Relaxed structures from a DFT study of Sb on Al's site at the Sb core of the 90° Shockley partial in AlSb (F-43m)

They can include metastable forms and reference structures, such as a clean host or a free molecule. Learned potentials proposed many of the starting structures, and made any amorphous part.

The defect in the dipole's cell (Al287Sb289), relaxed in r2SCAN:
576
Lattice="21.3824 -21.4636 0.0156 23.9224 21.4636 -0.0279 0 0 17.4789" pbc="T T T"
Sb 22.254 -18.345 0.021
Al 24.753 -17.447 0.02
Sb 24.634 -14.772 0.01
Sb 17.1 -14.716 0.011
Al 19.626 -13.836 0.013
Sb 11.961 -11.165 0.021
Sb 19.571 -11.157 0.009
Al 22.096 -10.277 0.004
Sb 22.116 -7.599 0.003
Al 32.086 -6.879 0.004
Al 9.367 -6.674 0.02
Sb 39.43 -4.073 0.029
Sb 9.273 -3.996 0.023
Al 4.172 -3.13 0.02
Al 1.244 0.448 0.033
Sb 23.035 3.127 -0.009
Sb 38.639 3.169 -0.013
Al 33.347 3.903 0.019
Al 25.576 4.031 -0.01
Al 18.131 4.091 -0.002
Al 41.166 4.072 -0.014
Sb 33.357 6.62 0.039
Sb 18.203 6.747 0.004
Sb 25.695 6.707 -0.005
Al 20.703 7.625 -0.004
Al 28.236 7.58 0.004
Al 35.894 7.592 0.002
Sb 20.721 10.294 0.005
Sb 28.27 10.264 0.002
Al 15.705 11.152 0.029
Al 23.227 11.188 -0.003
Al 30.802 11.159 0.015
Sb 30.77 13.847 0.001
Sb 23.181 13.864 -0.001
Al 18.154 14.716 0.011
Al 25.695 14.753 -0.004
Sb 25.577 17.429 -0.009
Al 20.521 18.328 0.001
Sb 3.792 -0.462 0.098
Al 8.663 0.426 0.067
Sb 15.663 13.821 0.08
Al 34.528 -3.273 0.201
Al 15.094 0.676 0.314
Sb 34.067 -0.62 0.475
Al 12.73 0.662 1.404
Sb 13.316 -3.893 2.021
Sb 31.394 -0.665 2.024
Al 13.257 -6.597 2.119
Sb 38.146 -0.495 2.099
Al 26.462 0.457 2.093
Sb 11.947 3.172 2.058
Al 7.076 4.07 2.143
Al 14.391 4.151 2.146
Al 9.484 7.628 2.119
Sb 18.5 -18.312 2.207
Al 21.015 -17.421 2.208
Sb 20.882 -14.748 2.199
Sb 28.374 -14.732 2.169
Al 23.395 -13.864 2.194
Al 15.828 -13.821 2.204
Sb 23.338 -11.19 2.188
Sb 30.834 -11.183 2.163
Sb 15.778 -11.135 2.192
Al 33.355 -10.355 2.184
Al 18.315 -10.251 2.198
Al 25.846 -10.298 2.186
Al 10.696 -10.235 2.213
Sb 33.337 -7.705 2.193
Sb 18.335 -7.569 2.201
Sb 25.855 -7.628 2.18
Sb 10.704 -7.522 2.202
Al 28.367 -6.768 2.171
Al 20.877 -6.692 2.19
Sb 28.429 -4.096 2.16
Sb 5.489 -4.006 2.214
Sb 21.001 -4.013 2.193
Al 30.949 -3.305 2.158
Al 38.207 -3.196 2.228
Al 8.015 -3.05 2.247
Al 15.961 -3.066 2.157
Al 23.543 -3.112 2.175
Sb 23.902 -0.446 2.159
Al 19.036 0.451 2.21
Al 42.819 0.486 2.175
Sb 4.615 3.109 2.188
Sb 19.3 3.125 2.183
Sb 26.857 3.118 2.158
Sb 34.806 3.167 2.233
Al 21.81 4.032 2.179
Al 29.453 3.959 2.167
Al 37.374 4.053 2.201
Sb 21.928 6.708 2.18
Sb 29.524 6.655 2.177
Sb 37.217 6.729 2.185
Sb 14.456 6.792 2.181
Al 32.078 7.536 2.225
Al 16.963 7.623 2.187
Al 24.444 7.611 2.179
Sb 32.099 10.249 2.197
Sb 16.966 10.282 2.202
Sb 24.482 10.29 2.183
Al 19.463 11.176 2.189
Al 27.005 11.183 2.184
Sb 19.416 13.846 2.193
Sb 26.976 13.865 2.184
Al 21.912 14.748 2.184
Al 29.502 14.774 2.187
Sb 21.79 17.422 2.179
Al 24.285 18.325 2.174
Sb 23.949 21 2.178
Al 35.803 -6.748 2.288
Sb 16.543 -0.447 2.251
Al 5.109 0.453 2.26
Sb 35.722 -4.062 2.416
Sb 7.709 -0.376 2.416
Sb 35.475 0.382 2.692
Sb 12.768 -0.407 3.935
Sb 14.503 -7.513 4.341
Al 27.287 -3.139 4.349
Al 12.157 -3.004 4.265
Sb 27.666 -0.477 4.261
Al 30.238 0.386 4.261
Sb 15.559 3.112 4.308
Al 25.593 4.027 4.342
Al 10.745 4.114 4.268
Sb 10.728 6.769 4.292
Sb 22.263 -18.339 4.395
Al 24.764 -17.441 4.391
Sb 24.636 -14.77 4.38
Sb 17.102 -14.73 4.389
Al 27.135 -13.877 4.37
Al 19.627 -13.845 4.387
Sb 11.965 -11.178 4.391
Sb 19.575 -11.168 4.377
Sb 27.075 -11.212 4.367
Al 22.099 -10.284 4.374
Al 29.579 -10.34 4.352
Al 14.493 -10.22 4.369
Sb 29.561 -7.689 4.361
Sb 22.124 -7.607 4.368
Al 32.078 -6.896 4.376
Al 17.067 -6.652 4.384
Al 24.642 -6.709 4.364
Al 9.447 -6.549 4.392
Sb 32.06 -4.267 4.364
Sb 39.468 -4.067 4.405
Sb 17.16 -3.964 4.391
Sb 24.763 -4.033 4.353
Sb 9.476 -3.817 4.397
Al 4.142 -3.141 4.388
Al 19.749 -3.101 4.375
Sb 3.785 -0.469 4.384
Sb 20.142 -0.44 4.445
Sb 41.665 -0.447 4.38
Al 15.27 0.427 4.408
Al 1.261 0.457 4.374
Al 22.698 0.46 4.375
Al 39.154 0.498 4.354
Sb 30.745 3.034 4.353
Sb 23.05 3.127 4.357
Sb 38.633 3.144 4.396
Sb 8.25 3.249 4.36
Al 18.058 4.017 4.358
Al 41.159 4.058 4.374
Sb 33.371 6.566 4.399
Sb 18.17 6.693 4.368
Sb 25.71 6.71 4.355
Al 13.221 7.64 4.362
Al 20.675 7.592 4.363
Al 28.251 7.595 4.352
Al 35.894 7.577 4.378
Sb 13.211 10.288 4.37
Sb 20.706 10.266 4.367
Sb 28.295 10.289 4.36
Al 15.717 11.147 4.386
Al 23.212 11.172 4.368
Al 30.832 11.206 4.369
Sb 15.689 13.806 4.418
Sb 23.17 13.848 4.369
Sb 30.836 13.915 4.364
Al 18.172 14.723 4.384
Al 25.681 14.741 4.366
Sb 25.556 17.416 4.363
Al 20.554 18.334 4.373
Al 33.387 3.825 4.472
Al 34.441 -3.2 4.628
Al 8.821 0.658 4.7
Sb 33.809 -0.597 5.073
Al 11.185 0.648 5.787
Sb 31.254 -0.724 6.43
Sb 11.921 3.16 6.434
Sb 30.831 -11.192 6.537
Sb 15.774 -11.146 6.549
Al 28.348 -6.789 6.548
Al 13.251 -6.597 6.547
Sb 21.012 -4.026 6.542
Sb 13.305 -3.89 6.538
Al 30.894 -3.34 6.538
Al 23.554 -3.12 6.539
Sb 23.947 -0.458 6.528
Sb 37.912 -0.493 6.471
Al 26.486 0.461 6.477
Sb 19.274 3.117 6.547
Sb 26.847 3.125 6.522
Al 14.413 4.037 6.506
Al 21.799 4.019 6.536
Al 29.423 3.992 6.509
Sb 14.443 6.704 6.526
Sb 21.921 6.699 6.546
Sb 29.514 6.679 6.533
Al 9.487 7.614 6.493
Al 24.441 7.597 6.539
Sb 24.476 10.277 6.549
Sb 32.095 10.259 6.55
Al 27.001 11.164 6.545
Sb 26.962 13.845 6.548
Al 29.486 14.747 6.543
Sb 18.496 -18.324 6.594
Al 21.011 -17.429 6.587
Sb 20.878 -14.755 6.576
Sb 28.369 -14.728 6.572
Al 23.391 -13.871 6.569
Al 15.812 -13.832 6.568
Sb 23.331 -11.198 6.562
Al 18.312 -10.265 6.56
Al 25.838 -10.308 6.55
Al 33.34 -10.337 6.569
Al 10.695 -10.239 6.572
Sb 33.328 -7.689 6.577
Sb 18.342 -7.586 6.551
Sb 25.839 -7.643 6.553
Sb 10.702 -7.528 6.572
Al 35.825 -6.825 6.626
Al 20.881 -6.702 6.552
Sb 28.39 -4.132 6.551
Sb 5.46 -4.04 6.564
Al 38.209 -3.171 6.574
Al 7.974 -3.074 6.563
Al 15.917 -3.034 6.598
Al 4.89 0.441 6.617
Al 18.824 0.459 6.613
Al 42.871 0.478 6.563
Sb 4.607 3.118 6.566
Al 37.308 4.027 6.592
Al 7.077 4.075 6.573
Sb 37.207 6.709 6.561
Al 16.941 7.596 6.55
Al 32.071 7.55 6.556
Sb 16.957 10.263 6.567
Al 19.46 11.151 6.553
Sb 19.426 13.819 6.556
Al 21.917 14.742 6.558
Sb 21.802 17.418 6.559
Al 24.297 18.327 6.557
Sb 24.018 21.01 6.562
Sb 35.787 -4.174 6.684
Sb 7.379 -0.453 6.662
Sb 34.789 3.049 6.685
Sb 16.216 -0.364 6.764
Al 35.421 0.423 6.931
Sb 11.15 -0.437 8.301
Al 11.789 -3.036 8.627
Al 30.239 0.444 8.628
Al 39.124 0.435 8.639
Al 10.757 4.096 8.63
Al 27.13 -13.829 8.744
Sb 27.089 -11.166 8.738
Al 14.495 -10.261 8.737
Al 22.088 -10.284 8.746
Al 29.601 -10.299 8.721
Sb 14.533 -7.568 8.708
Sb 22.111 -7.605 8.745
Sb 29.609 -7.634 8.731
Al 17.087 -6.69 8.738
Al 24.633 -6.71 8.738
Sb 32.172 -4.107 8.744
Sb 39.457 -4.116 8.739
Sb 17.216 -4.013 8.73
Sb 24.747 -4.03 8.737
Al 19.78 -3.122 8.731
Al 27.27 -3.13 8.726
Sb 20.167 -0.461 8.72
Sb 27.677 -0.464 8.663
Sb 41.642 -0.467 8.722
Al 22.699 0.459 8.695
Sb 8.314 3.112 8.725
Sb 23.038 3.125 8.721
Sb 30.693 3.091 8.696
Sb 15.643 3.261 8.726
Al 25.582 4.024 8.71
Al 18.131 4.093 8.734
Sb 10.72 6.748 8.673
Sb 25.697 6.701 8.725
Sb 18.201 6.751 8.738
Al 13.225 7.594 8.71
Al 20.704 7.626 8.734
Al 28.239 7.577 8.724
Al 35.874 7.576 8.74
Sb 13.215 10.244 8.718
Sb 20.719 10.295 8.745
Sb 28.269 10.261 8.732
Al 23.227 11.184 8.738
Al 30.803 11.153 8.738
Sb 30.769 13.842 8.733
Sb 23.18 13.86 8.746
Al 18.17 14.685 8.738
Al 25.694 14.748 8.74
Sb 25.576 17.424 8.744
Al 20.534 18.315 8.741
Sb 22.264 -18.344 8.774
Al 24.76 -17.441 8.767
Sb 24.643 -14.765 8.754
Sb 17.078 -14.743 8.76
Al 19.607 -13.851 8.759
Sb 11.957 -11.178 8.762
Sb 19.561 -11.171 8.751
Al 32.122 -6.777 8.755
Al 9.365 -6.674 8.758
Sb 9.271 -3.996 8.762
Al 4.171 -3.135 8.769
Al 1.256 0.449 8.817
Al 8.661 0.425 8.81
Sb 38.602 3.087 8.765
Al 33.307 3.926 8.784
Al 41.123 4.042 8.752
Sb 33.333 6.632 8.754
Al 15.713 11.128 8.759
Sb 15.679 13.787 8.8
Al 34.687 -3.289 8.927
Sb 3.8 -0.465 8.86
Al 15.096 0.674 9.049
Sb 35.222 -0.682 9.415
Al 12.733 0.66 10.142
Sb 37.839 -0.653 10.714
Sb 13.317 -3.893 10.758
Sb 31.287 -0.522 10.838
Al 26.415 0.463 10.843
Sb 11.948 3.168 10.796
Sb 20.876 -14.752 10.939
Sb 28.373 -14.736 10.909
Al 15.756 -13.888 10.94
Al 23.39 -13.862 10.934
Sb 15.746 -11.186 10.931
Sb 23.34 -11.188 10.927
Sb 30.827 -11.194 10.901
Al 33.346 -10.378 10.915
Al 18.287 -10.281 10.936
Al 25.849 -10.288 10.925
Al 10.692 -10.233 10.947
Sb 33.329 -7.734 10.917
Sb 18.319 -7.592 10.94
Sb 25.866 -7.616 10.919
Sb 10.703 -7.521 10.939
Al 20.861 -6.706 10.929
Al 28.378 -6.738 10.909
Al 13.256 -6.597 10.856
Sb 28.466 -4.061 10.903
Sb 20.985 -4.024 10.933
Al 38.231 -3.293 10.944
Al 30.978 -3.201 10.915
Al 15.961 -3.066 10.895
Al 23.524 -3.118 10.915
Sb 23.867 -0.449 10.903
Al 19.043 0.452 10.941
Al 42.751 0.464 10.945
Sb 4.622 3.106 10.93
Sb 19.303 3.127 10.918
Sb 26.832 3.122 10.898
Al 37.182 3.89 10.931
Al 21.816 4.031 10.915
Al 29.413 3.988 10.902
Al 7.079 4.068 10.883
Al 14.394 4.146 10.884
Sb 37.136 6.611 10.918
Sb 21.93 6.708 10.919
Sb 29.508 6.676 10.915
Sb 14.459 6.786 10.916
Al 9.482 7.62 10.857
Al 16.966 7.619 10.928
Al 24.449 7.605 10.915
Al 32.061 7.557 10.946
Sb 16.966 10.277 10.946
Sb 24.482 10.285 10.923
Sb 32.092 10.263 10.93
Al 19.462 11.173 10.933
Al 27.008 11.174 10.922
Sb 19.41 13.843 10.944
Sb 26.977 13.858 10.925
Al 21.906 14.744 10.932
Al 29.504 14.765 10.926
Sb 21.776 17.418 10.935
Al 24.272 18.322 10.925
Sb 23.904 20.994 10.942
Sb 18.495 -18.327 10.953
Al 21.01 -17.425 10.952
Al 35.817 -6.866 11.031
Sb 5.492 -4.014 10.957
Al 8.016 -3.053 10.988
Sb 16.548 -0.447 10.986
Al 5.119 0.451 11.011
Sb 34.53 3.028 11.021
Sb 35.772 -4.219 11.141
Sb 7.716 -0.379 11.162
Al 33.738 0.454 11.297
Sb 12.776 -0.408 12.674
Al 12.16 -3.004 13.003
Al 30.065 0.434 12.975
Sb 15.562 3.113 13.049
Al 10.748 4.109 13.007
Sb 10.728 6.763 13.029
Sb 22.271 -18.342 13.129
Al 24.769 -17.44 13.128
Sb 17.069 -14.759 13.119
Sb 24.636 -14.77 13.117
Al 19.601 -13.863 13.12
Al 27.134 -13.877 13.108
Sb 11.957 -11.182 13.124
Sb 19.561 -11.184 13.114
Sb 27.073 -11.212 13.104
Al 22.087 -10.293 13.11
Al 29.576 -10.345 13.089
Al 14.485 -10.228 13.104
Sb 29.557 -7.692 13.093
Sb 22.115 -7.615 13.105
Sb 14.499 -7.519 13.078
Al 32.078 -6.922 13.097
Al 17.061 -6.656 13.121
Al 24.633 -6.713 13.099
Al 9.449 -6.55 13.13
Sb 32.062 -4.289 13.074
Sb 17.154 -3.968 13.13
Sb 24.748 -4.037 13.091
Sb 9.48 -3.819 13.136
Al 4.141 -3.146 13.128
Al 19.74 -3.103 13.115
Al 27.266 -3.14 13.079
Sb 3.777 -0.474 13.124
Sb 27.556 -0.467 13.051
Sb 41.425 -0.46 13.08
Al 15.277 0.428 13.146
Al 38.804 0.436 13.066
Al 1.25 0.452 13.111
Al 22.68 0.461 13.122
Sb 23.045 3.127 13.101
Sb 30.659 3.068 13.113
Sb 38.563 3.109 13.102
Sb 8.254 3.245 13.099
Al 18.062 4.016 13.098
Al 25.587 4.031 13.091
Al 41.11 4.026 13.092
Sb 18.171 6.693 13.111
Sb 25.709 6.712 13.1
Al 13.223 7.628 13.098
Al 20.677 7.592 13.105
Al 28.25 7.598 13.103
Al 35.872 7.571 13.103
Sb 13.211 10.272 13.101
Sb 20.704 10.267 13.114
Sb 28.295 10.29 13.106
Al 15.719 11.122 13.143
Al 23.212 11.168 13.109
Al 30.831 11.205 13.113
Sb 23.166 13.846 13.114
Sb 30.838 13.913 13.106
Al 18.158 14.713 13.14
Al 25.68 14.736 13.107
Sb 25.553 17.411 13.105
Al 20.511 18.339 13.115
Sb 39.433 -4.076 13.18
Sb 20.129 -0.441 13.186
Al 33.272 3.938 13.19
Sb 33.323 6.64 13.159
Sb 15.686 13.774 13.194
Al 34.477 -3.318 13.304
Al 8.833 0.656 13.44
Sb 33.936 -0.695 13.753
Al 11.195 0.648 14.527
Sb 31.314 -0.727 15.014
Al 30.916 -3.361 15.248
Al 42.773 0.464 15.233
Sb 11.924 3.162 15.175
Al 14.415 4.038 15.248
Al 9.486 7.606 15.228
Sb 18.489 -18.327 15.299
Al 21.007 -17.433 15.308
Sb 20.872 -14.758 15.305
Sb 28.368 -14.733 15.308
Al 23.387 -13.872 15.302
Al 15.809 -13.831 15.302
Sb 23.329 -11.198 15.297
Sb 30.828 -11.202 15.272
Sb 15.771 -11.145 15.284
Al 33.341 -10.359 15.298
Al 18.311 -10.266 15.297
Al 25.837 -10.307 15.286
Al 10.695 -10.238 15.31
Sb 33.321 -7.716 15.301
Sb 18.34 -7.587 15.288
Sb 25.841 -7.638 15.286
Sb 10.703 -7.527 15.311
Al 28.352 -6.784 15.278
Al 20.879 -6.703 15.29
Al 13.252 -6.597 15.284
Sb 28.399 -4.119 15.269
Sb 5.465 -4.042 15.302
Sb 21.005 -4.028 15.282
Sb 13.305 -3.89 15.278
Al 7.978 -3.075 15.301
Al 23.545 -3.122 15.279
Al 15.916 -3.033 15.338
Sb 23.91 -0.457 15.289
Sb 37.746 -0.486 15.35
Al 4.897 0.44 15.346
Al 26.431 0.474 15.258
Sb 4.609 3.116 15.303
Sb 19.273 3.117 15.29
Sb 26.829 3.133 15.284
Al 21.798 4.019 15.282
Al 29.403 4.002 15.29
Al 37.292 4.045 15.3
Al 7.079 4.073 15.31
Sb 14.443 6.706 15.269
Sb 21.921 6.698 15.289
Sb 29.507 6.687 15.298
Sb 37.198 6.722 15.288
Al 16.943 7.593 15.298
Al 24.441 7.597 15.285
Al 32.058 7.572 15.333
Sb 16.957 10.259 15.327
Sb 24.478 10.276 15.291
Sb 32.091 10.273 15.308
Al 19.457 11.157 15.301
Al 27.003 11.164 15.291
Sb 19.416 13.829 15.313
Sb 26.965 13.844 15.289
Al 21.907 14.75 15.297
Al 29.489 14.745 15.285
Sb 21.782 17.43 15.294
Al 24.282 18.331 15.288
Sb 23.951 21.008 15.267
Al 35.803 -6.816 15.383
Al 38.159 -3.162 15.35
Sb 7.385 -0.454 15.396
Al 18.82 0.459 15.358
Sb 34.749 3.11 15.354
Sb 35.732 -4.152 15.469
Sb 16.213 -0.363 15.508
Al 35.235 0.499 15.715
Sb 11.152 -0.437 17.04
Al 30.322 0.387 17.327
Sb 14.535 -7.561 17.446
Al 11.79 -3.035 17.367
Sb 27.722 -0.469 17.38
Al 39.146 0.534 17.356
Sb 30.734 3.05 17.441
Al 10.757 4.098 17.37
Sb 10.72 6.752 17.414
Al 27.122 -13.844 17.48
Sb 27.072 -11.186 17.475
Al 14.503 -10.252 17.475
Al 29.583 -10.334 17.458
Sb 29.57 -7.679 17.465
Al 17.09 -6.685 17.477
Al 24.639 -6.709 17.474
Sb 32.092 -4.24 17.459
Sb 17.216 -4.01 17.471
Sb 24.754 -4.029 17.468
Al 19.781 -3.121 17.473
Al 27.278 -3.13 17.452
Sb 20.157 -0.46 17.469
Sb 41.638 -0.45 17.454
Al 22.685 0.462 17.455
Sb 8.314 3.114 17.465
Sb 15.641 3.262 17.469
Al 13.226 7.601 17.452
Sb 13.213 10.253 17.462
